We ran r2SCAN meta-GGA on Nb3GaSi(110) [Cmmm] and found that its work function φ is 4.0 eV.
We ran r2SCAN meta-GGA on ZrMoAl [Amm2] and found that its volume per atom is 18 Å3/atom.
We ran r2SCAN meta-GGA on LaRh3B2 [P6/mmm] and found that its formation enthalpy is -0.7 eV/atom.
When S as a dilute alloying solute in Ta3C [R-3m] is calculated with r2SCAN meta-GGA, the enthalpy of solution of S substituting for C is -0.41 eV, the solution energy of S on the C site at saturation is 1.84 eV and the ΔV per S-for-C substitution is 8.7 Å3.
When the (0001) surface of Nb2Mn3Co [P63/mmc] is calculated with r2SCAN meta-GGA, the γ_surf is 2.6 J/m².
When MnFeSi2 [Immm] is calculated with r2SCAN meta-GGA, the magnetic moment per atom is 1.1 μB per atom.
We ran PBEsol+U+V (U and V by linear response) on maricite-type AgMnVO4 (element: Mn) and found that its PBEsol+U+V max. site moment is 4.18 μ_B.
We ran r2SCAN meta-GGA on Sc4AgIn3 [P4/mmm] and found that its shear modulus is 36 GPa and its Young's modulus (Y) is 93 GPa.